First-principles data

formula	system	functional	remark	minimum pseudocubic lattice parameter [Å]	middle pseudocubic lattice parameter [Å]	longest pseudocubic lattice constant [Å]
ZrO<sub>2</sub> in the tetragonal P42/nmc structure with Sr replacing 3.12% of the cations, charge-balanced by vacancies on 1.56% of the O sites	clamped to the polar phase's (001) plane at 0% biaxial strain, in its own lowest orientation, one quasi-random Zr31SrO63 cell	r2SCAN+rVV10	not checked against measurements	5.066	5.098	5.281
monoclinic P21/c HfO<sub>2</sub>	clamped to the polar phase's (111) plane at -2% biaxial strain, in its own lowest orientation	r2SCAN meta-GGA	not checked against measurements; the monoclinic phase is strongly distorted	5.031	5.152	5.361
antipolar orthorhombic (Pbca) Hf0.5Zr0.5O2 with Ca on 9.38% of the cation sites and compensating vacancies on 4.69% of the O sites	stress-free, one quasi-random Zr15Hf14Ca3O61 cell	r2SCAN meta-GGA	not checked against measurements	5.082	5.142	5.214
tetragonal (P42/nmc) Hf0.5Zr0.5O2 with Ba on 3.12% of the cation sites and compensating vacancies on 1.56% of the O sites	stress-free, one quasi-random Zr16Hf15BaO63 cell	DFT (PBEsol)	not checked against measurements; the tetragonal cell is distorted, and is tetragonal only on average	5.103	5.103	5.142